Simulation summary

When ordered Mg1.5Cd0.5IrSi [Cm] is calculated with r2SCAN meta-GGA, the volume per atom is 16.8 Å^3/atom.
When the (10-11) surface plane of CTi4 [R-3m] (5.1-Å-thick slab) is calculated with DFT (PBEsol), the work function is 3.77 eV.
When Ag2Al4Cu3 [Imm2] is calculated with DFT (PBEsol), the volume per atom is 14.3 Å^3/atom.
When Al5NiRh2Ru2 [P4mm] is calculated with GAM, the density of states within about 0.2 eV of the Fermi energy is 0.359 states/eV per atom.
When the (1 0 0) surface plane of Br2Cl4Cs2Ir [I4/mmm] (3.7-Å-thick slab) is calculated with DFT (PBEsol), the work function is 5.80 eV.
We ran r2SCAN+D3(BJ) on AuCuPt2 [R-3m] and found that its formation energy is -0.08 eV atom⁻¹.
We ran r2SCAN meta-GGA on neutral interstitial Ta (Ta_{i}) in ordered YTa0.5Nb0.5Si [P-4m2] (supercell of 24 atoms) and found that its largest host-atom relaxation distance is 1.893 Å.
When the (10-11) surface plane of Ir3Sn4 [R-3m] (7.1-Å-thick slab) is calculated with r2SCAN meta-GGA, the nearest-neighbor distance averaged over all atoms is 2.668 Å, the vertical distance between the film's topmost and bottommost nuclei is 5.384 Å and the shortest nearest-neighbor distance is 2.647 Å.
We ran HSEsol on the (1 1 0) surface plane of ordered AgCl0.5Br0.5 [I-42d] (8.5-Å-thick slab) and found that its E_vac − E_VBM is 7.41 eV.
When As-site Ga (Ga_{As}) in AsNi5Zr [P4/mmm] (1-in-4 replacement) is calculated with DFT (PBEsol), the density of states within about 0.4 eV of the Fermi energy is 0.391 states/eV per atom.
When a neutral Pt vacancy in La3Pt2NiZn3 [P-62m] (27-atom cell, from the pure elements) is calculated with MACE-MPA-0 (machine-learned potential), the formation energy E_f is 2.32 eV.
We ran HSE06 hybrid DFT on the (11-20) surface plane of ordered Ga0.75Al0.25P0.25Sb0.75 [P3m1] (6.3-Å-thick slab) and found that its E_vac − E_VBM is 5.39 eV.
When AgPd2Sn [Fm-3m] is calculated with HSE06 hybrid DFT, the calculated band gap is 0.00 eV.
We ran MS-PBEl on the (1 1 0) surface plane of BiCaPd [F-43m] (9.5-Å-thick slab) and found that its density of states within about 0.2 eV of the Fermi energy is 0.647 states/eV per atom.
When Ag2GeHgS4 [I-4] is calculated with r2SCAN meta-GGA, the theoretical density is 5.523 g/cc, the nearest-neighbor distance averaged over all atoms is 2.357 Å, the unit cell dimension a is 5.799 Å, the cell length c is 11.04 Å and the mean interatomic distance between sulfur and its 4 nearest neighbouring atoms is 2.478 Å. When Ag2GeHgS4 (orthorhombic) is measured, the density is 5.629 g/cm³ (calculated from X-ray cell).
We ran r2SCAN meta-GGA on FePt12V3 [P4/mmm] and found that its C13 is 198.9 GPa, its C33 is 356.9 GPa, its C44 is 134.5 GPa, its maximum spin magnetic moment on a single atom is 3.634 Bohr magnetons and its Poisson's ratio from the Hill-averaged bulk and shear moduli is 0.310.
We ran HSE06 hybrid DFT on Hg substituting for Au in a sheet of SnAu2F8 (1 in 6) and found that its E_vac − E_VBM is 9.53 eV.
We ran BEEF-vdW on CuIn4AlSe8 [P-42m] and found that its polycrystalline shear modulus in the Voigt-Reuss-Hill approximation is 16.26 GPa, its aggregate Young's modulus Y (VRH) is 40.59 GPa, its C11 is 40.79 GPa and its C12 is 20.54 GPa.
We ran DFT (PBEsol) on the (001) surface of PdCu2 [I4/mmm] (13.4 Å film) and found that its surface energy σ is 1.97 J/m2.
We ran r2SCAN meta-GGA on ordered In0.5Al0.5P0.75Sb0.125As0.125 [Cm] and found that its m_h* (harmonic average over directions) is 0.246 m₀ and its excess enthalpy over a mechanical mixture of R3m In2Al2P3Sb and R3m In2Al2P3As is 2.585 meV atom⁻¹.
We ran r2SCAN meta-GGA on Mo substituting for Cu in delafossite LaCuO2 [R-3m] (1 in 8) and found that its total spin magnetic moment of the cell is 5 Bohr magnetons.
We ran PET-OMat-S (machine-learned potential) on the (1 0 0) surface plane of CaLa2Ni2 [Cmmm] (4.1-Å-thick slab) and found that its surface energy σ is 0.70 J/m2.
When the (1 0 0) surface plane of Ge2NiPd2V [P21/m] (12.4-Å-thick slab) is calculated with DFT (PBEsol), the work function is 4.67 eV.
When the (001) surface of TaPt2 [Cmcm] (4.7 Å film) is calculated with HSE06 hybrid DFT, the density of states within about 0.2 eV of the Fermi energy is 0.521 states/eV per atom.
When the (1 1 0) surface plane of Ga6La2Ni [Fm-3m] (6.2-Å-thick slab) is calculated with DFT-LDA, the density of states within about 0.2 eV of the Fermi energy is 0.697 states/eV per atom.
We ran DFT (PBEsol) on the (10-11) surface of hexagonal diamond Si [P63/mmc] (4.4 Å film, hydrogen-capped) and found that its surface energy referenced to the bulk and molecular H2 is 0.310 J/m2.
We ran HSE03 on Rh3Zn2Zr [P-3m1] and found that its calculated band gap is 0.00 eV.
We ran r2SCAN meta-GGA on a neutral Al monovacancy (V_{Al}) (site 2 of 3) in Al8NiZr2 [P4/mmm] (supercell of 33 atoms) and found that its density of states within about 0.4 eV of the Fermi energy is 0.323 states/eV per atom.
When LaYAl2 [P4/mmm] is calculated with r2SCAN meta-GGA, the unit cell dimension a is 3.715 Å, the cell length c is 7.391 Å, the theoretical density is 4.587 g/cc, the nearest-neighbor distance averaged over all atoms is 3.162 Å and the shortest nearest-neighbor distance is 3.108 Å.
When the (100) surface of RhAg2Zn5 [I4/mmm] (9.8 Å film) is calculated with DFT-LDA, the density of states within about 0.2 eV of the Fermi energy is 0.265 states/eV per atom.
When Te-site Sb (Sb_{Te}) (site 2 of 3) in ordered ZnS0.25Te0.75 [P3m1] (1-in-12 replacement) is calculated with r2SCAN meta-GGA, the calculated HOMO-LUMO gap is 0.000 eV.
We ran TM on Se6Sn2V [R-3] (remark: not the ground state; doubtful) and found that its density of states within about 0.2 eV of the Fermi energy is 0.460 states/eV per atom.